DFT (r2SCAN) predicts that a neutral Tl vacancy (site 2 of 2) in Cl6 Rb1 Tl2 Y1 (space group #146) (30-atom cell) has a maximum local spin moment of 0.171 μB. DFT-PBEsol predicts that the (010) face of Bi1 Mo1 O4 (space group #30) (8.1 Å film) (remark: doubtful: differences from other cells or methods may come from unequal k-meshes, smearings or other settings) has a maximum local spin moment of 0.327 μB. rVV10 gives a two-dimensional structure of ruthenium triiodide (space group #162) (1 layer) a maximum local spin moment of 0.680 μB. r2SCAN+rVV10 gives Mg2 Ni9 V1 (space group #123) a maximum local spin moment of 0.571 μB. DFT-PBEsol gives a (100) film of Ta4Rh5 (about 8 Å thick ({110} on the underlying cubic axes), with Co for the outermost Rh) (remark: doubtful) a maximum local spin moment of 0.000 μB. mBEEF gives Co1 Mg4 Ni1 Sc4 (space group #65) (remark: doubtful) a maximum local spin moment of 1.433 μB. rSCAN gives C2 Cd1 Fe1 O6 (space group #148) a maximum local spin moment of 3.691 μB. MS-PBEl predicts that the (001) surface of Zr2VN2 (space group C2/m) (11.0 Å film) (remark: doubtful: differences from other cells or methods may come from unequal k-meshes, smearings or other settings) has a maximum local spin moment of 2.008 μB. hybrid DFT (HSE06) gives Ir2 La1 O6 (space group #162) a maximum local spin moment of 0.869 μB. DFT (r2SCAN) gives chromium diarsenide (space group #34) a maximum local spin moment of 2.673 μB. HLE17 predicts that H8 Mn4 O19 P4 S1 (space group #1) (remark: not the ground state) has a maximum local spin moment of 4.016 μB. hybrid DFT (HSE06) gives HCoOCl (space group P63mc) a maximum local spin moment of 2.700 μB. AM05 predicts that MnFe2Al (space group I4/mmm) has a maximum local spin moment of 2.169 μB. HISS predicts that a thin film exposing the (11-20) face of gadolinium sesquioxide (about 7 Å thick, with Ga for the outermost Gd) has a maximum local spin moment of 6.864 μB. revTPSS gives Ag2 Mg1 Mn1 O4 (space group #10) a maximum local spin moment of 2.803 μB. DFT (r2SCAN) predicts that Cr1 La1 Se3 (space group #62) has a maximum local spin moment of 3.111 μB. vdW-DF-cx predicts that Ca1 F5 Mn1 (space group #15) (remark: not the ground state) has a maximum local spin moment of 3.603 μB. r2SCAN+rVV10 gives Na substituting for Bi (site 2 of 2) in Bi2 O4 Sr1 (space group #12) (1 in 8) a maximum local spin moment of 0.845 μB. DFT-PBEsol gives a neutral F vacancy (site 2 of 3) in F5 Li2 Mo1 O1 (space group #8) (27-atom cell) (remark: doubtful: differences from other cells or methods may come from unequal k-meshes, smearings or other settings) a maximum local spin moment of 0.864 μB. PBEsol+SOC predicts that Rb2MnI6 (space group Fm-3m) has a maximum local spin moment of 3.317 μB and a maximum on-site orbital magnetic moment (absolute value) of 0.098 μB. hybrid DFT (HSE06) gives the (110) face of Ba1 Cr1 F8 Sr2 (space group #2) (7.1 Å film) a maximum local spin moment of 3.293 μB. PBEsol+U gives Cl6 Mn1 Na2 Pb1 (space group #146) a maximum local spin moment of 4.609 μB. DFT-PBEsol predicts that the (11-20) face of Eu1 Rb1 S2 (space group #166) (6.2 Å film) (remark: doubtful: the result may have an error that comes from the set-up or the analysis) has a maximum local spin moment of 6.464 μB. hybrid DFT (HSE06) predicts that the (010) surface of Ca2CrSbO6 (space group P21/c) (8.3 Å film) has a maximum local spin moment of 1.822 μB.